Computed values

DFT-r2SCAN run on orthorhombic YAg2Zn5 (space group Immm, orthorhombic) finished: cell volume per atom = 17.6 Å3/atom
r2SCAN+rVV10 run on TlMgScCl6 (space group P-31c) finished: cell volume per atom = 27.9 Å3/atom
DFT-r2SCAN run on tetragonal Sc3Se (space group I-4, tetragonal) finished: cell volume per atom = 21.2 Å3/atom
DFT-r2SCAN run on tetragonal Ba4SnP (space group P4/mmm, tetragonal) finished: cell volume per atom = 43.2 Å3/atom
r2SCAN+rVV10 run on triclinic Ag8GeTe6 (space group P1, triclinic) finished: cell volume per atom = 25.9 Å3/atom
DFT-r2SCAN run on Sr3IrCu (space group Pmmn) finished: cell volume per atom = 30.4 Å3/atom
DFT-r2SCAN run on orthorhombic Sc5Bi (space group Cmmm, orthorhombic) finished: cell volume per atom = 24.4 Å3/atom
DFT-r2SCAN run on cubic MgTiRuRh (space group F-43m, cubic) finished: cell volume per atom = 14.5 Å3/atom
DFT-r2SCAN run on cubic BaCa3Ir (space group Pm-3m, cubic) finished: cell volume per atom = 36.8 Å3/atom
DFT-r2SCAN run on monoclinic K5H3F2 (space group C2/m, monoclinic) finished: cell volume per atom = 20.7 Å3/atom
r2SCAN+U run on monoclinic Cs2CeTa2O7 (space group C2/m, monoclinic) finished: cell volume per atom = 16.3 Å3/atom
DFT-r2SCAN run on monoclinic Sr2PtTeO6 (space group C2/m, monoclinic) finished: cell volume per atom = 13.9 Å3/atom